| compound | space group | case | theory | result |
|---|---|---|---|---|
| TiV2N | C2221, #20 | - | r2SCAN meta-GGA | density 5.62 g/cm³; energy above competing phases 108 meV/atom; cohesive energy 5.61 eV/atom; states at Fermi level 0.68 per eV per atom |
| GePN3 | P21, #4 | - | r2SCAN meta-GGA | density 4.05 g/cm³; energy above competing phases 24 meV/atom; cohesive energy 4.60 eV/atom |
| V36Rh17AlC18 | P-6m2, #187 | - | r2SCAN meta-GGA | density 7.75 g/cm³; energy above competing phases 31 meV/atom; cohesive energy 6.13 eV/atom; states at Fermi level 0.74 per eV per atom |
| K3SbS4 | Cmc21, #36 | - | r2SCAN+rVV10 | density 2.69 g/cm³; energy above competing phases -42 meV/atom; cohesive energy 3.31 eV/atom |
| CaNi3Al2 | P6/mmm, #191 | - | r2SCAN+rVV10 | density 5.06 g/cm³; energy above competing phases 16 meV/atom; cohesive energy 4.54 eV/atom; states at Fermi level 0.41 per eV per atom |
| Heusler Ni2TaGa | - | - | r2SCAN+rVV10 | density 11.88 g/cm³; energy above competing phases 34 meV/atom; cohesive energy 5.68 eV/atom; states at Fermi level 0.47 per eV per atom |
| SmCu2Ga2 | P4/nmm | - | r2SCAN meta-GGA | density 8.04 g/cm³; energy above competing phases 3 meV/atom; states at Fermi level 0.46 per eV per atom |
| La2W2O9 | P-1, #2 | - | r2SCAN meta-GGA | density 7.47 g/cm³; energy above competing phases -24 meV/atom; cohesive energy 6.83 eV/atom |
| NbNi4 | Imma, #74 | - | r2SCAN meta-GGA | density 9.24 g/cm³; energy above competing phases 58 meV/atom; cohesive energy 5.18 eV/atom; states at Fermi level 0.39 per eV per atom |
| Ba2Sn | Pnma | - | r2SCAN meta-GGA | density 4.90 g/cm³; energy above competing phases -64 meV/atom; cohesive energy 3.21 eV/atom |
| NbCd7Sn8Sb8As8 | P1, #1 | - | r2SCAN+rVV10 | density 5.68 g/cm³; energy above competing phases 99 meV/atom; cohesive energy 2.89 eV/atom; states at Fermi level 0.13 per eV per atom |
| Na6HgBi5 | Cmmm | - | r2SCAN+rVV10 | density 7.04 g/cm³; energy above competing phases 19 meV/atom; cohesive energy 2.05 eV/atom; states at Fermi level 0.35 per eV per atom |
| RhInSb | Aem2 | - | r2SCAN+rVV10 | density 9.26 g/cm³; cohesive energy 4.18 eV/atom; states at Fermi level 0.343 per eV per atom |
| Ta5Re | P4/mmm | - | r2SCAN+rVV10 | density 17.54 g/cm³; energy above competing phases 13 meV/atom; cohesive energy 8.48 eV/atom; states at Fermi level 0.78 per eV per atom |
| HfZr2N4 | Pnma, #62 | - | r2SCAN meta-GGA | density 8.16 g/cm³; cohesive energy 7.09 eV/atom |
| NaCu6O8 | Fm-3m | - | r2SCAN meta-GGA | density 4.81 g/cm³; energy above competing phases 72 meV/atom; cohesive energy 3.90 eV/atom; states at Fermi level 0.21 per eV per atom |
| Mn3O2F4 | P42/mnm, #136 | - | r2SCAN+U | density 4.25 g/cm³; energy above competing phases 30 meV/atom |
| Rb2NaCrO3(OH)3 | R3, #146 | nonmagnetic calculation | r2SCAN meta-GGA | density 3.64 g/cm³; cohesive energy 3.89 eV/atom |
| Nb5Ga3B | P63/mcm, #193 | - | r2SCAN meta-GGA | density 8.12 g/cm³; energy above competing phases -18 meV/atom; cohesive energy 5.76 eV/atom; states at Fermi level 0.31 per eV per atom |
| LaCuOSe | P4/nmm, #129 | - | r2SCAN meta-GGA | density 6.81 g/cm³; energy above competing phases -41 meV/atom; cohesive energy 5.52 eV/atom |
| Mg2CdSeS2 | Cmc21 | - | r2SCAN+rVV10 | density 3.45 g/cm³; energy above competing phases 59 meV/atom; cohesive energy 3.62 eV/atom |
| Ti3P-type La3Ge | - | - | r2SCAN meta-GGA | density 6.28 g/cm³; energy above competing phases 11 meV/atom; cohesive energy 4.49 eV/atom |
| Ca8CoSi8F48 | P1 | - | r2SCAN meta-GGA | density 2.79 g/cm³; cohesive energy 5.19 eV/atom |
| HgGa4As4Se | R3m, #160 | - | r2SCAN+rVV10 | density 6.05 g/cm³; energy above competing phases 17 meV/atom; cohesive energy 3.18 eV/atom |